DFT results

With r2SCAN, we obtain for YCu (No. 221) a density of states within about 0.2 eV of the Fermi energy of 0.542 states/eV per atom and an average Fermi velocity of 6.376 10⁵ m/s.
Calculations on the MoCo(1 0 1) surface (No. 123) (4.3 Å film) with AM05 yield a density of states within about 0.2 eV of the Fermi energy of 1.335 states/eV per atom.
Calculations on the CoNiAs2(10-10) surface (No. 164) (9.4 Å film) with PBEsol yield a density of states within about 0.2 eV of the Fermi energy of 0.652 states/eV per atom.
Calculations on a slab cut parallel to the (110) plane of TiSi (about 7 Å thick) with LDA yield a density of states within about 0.2 eV of the Fermi energy of 0.956 states/eV per atom.